Computed values

the bands' velocities (r2SCAN, with PBEsol's spin-orbit correction) predicts that D03 WTa$_{3}$ has a Drude plasma frequency from r2SCAN, SOC-corrected where applicable of 8.16 eV.
the bands' velocities (r2SCAN, with PBEsol's spin-orbit correction) predicts that hexagonal SnCo$_{3}$Ge$_{2}$ in P6/mmm (spin-orbit: if heavy) has a Drude plasma frequency from r2SCAN, SOC-corrected where applicable of 5.04 eV.
the bands' velocities (r2SCAN, with PBEsol's spin-orbit correction) predicts that hexagonal AlHfB$_{4}$ in P6/mmm (spin-orbit: if heavy) has a Drude plasma frequency from r2SCAN, SOC-corrected where applicable of 5.68 eV.
the bands' velocities (r2SCAN, with PBEsol's spin-orbit correction) gives cubic IrRhAs in F-43m (spin-orbit: if heavy) a Drude plasma frequency from r2SCAN, SOC-corrected where applicable of 6.57 eV.
the bands' velocities (r2SCAN, with PBEsol's spin-orbit correction) gives Y3BiTe2 in Immm a Drude plasma frequency from r2SCAN, SOC-corrected where applicable of 4.59 eV.
the bands' velocities (r2SCAN, with PBEsol's spin-orbit correction) gives tetragonal ordered Hf$_{0.5}$Ti$_{0.5}$N in P4/mmm a Drude plasma frequency from r2SCAN, SOC-corrected where applicable of 7.85 eV.
the bands' velocities (r2SCAN, with PBEsol's spin-orbit correction) gives La4Ir2Sn3Ge2 in C2/m a Drude plasma frequency from r2SCAN, SOC-corrected where applicable of 2.44 eV.
the bands' velocities (r2SCAN, with PBEsol's spin-orbit correction) gives Li2Y2MgHfZr3N8 in P3m1 (spin-orbit: if heavy) a Drude plasma frequency from r2SCAN, SOC-corrected where applicable of 3.62 eV.
the bands' velocities (r2SCAN, with PBEsol's spin-orbit correction) gives HfZrOs2 in P4/mmm a Drude plasma frequency from r2SCAN, SOC-corrected where applicable of 3.92 eV.
the bands' velocities (r2SCAN, with PBEsol's spin-orbit correction) gives gamma-Bi$_{2}$Pt a Drude plasma frequency from r2SCAN, SOC-corrected where applicable of 2.41 eV.
the bands' velocities (r2SCAN, with PBEsol's spin-orbit correction) predicts that tetragonal Zn$_{2}$KSb$_{2}$ in I4/mmm (spin-orbit: if heavy) has a Drude plasma frequency from r2SCAN, SOC-corrected where applicable of 4.07 eV.
the bands' velocities (r2SCAN, with PBEsol's spin-orbit correction) predicts that tetragonal BiTh$_{2}$Te in P4/mmm (spin-orbit: if heavy) has a Drude plasma frequency from r2SCAN, SOC-corrected where applicable of 3.66 eV.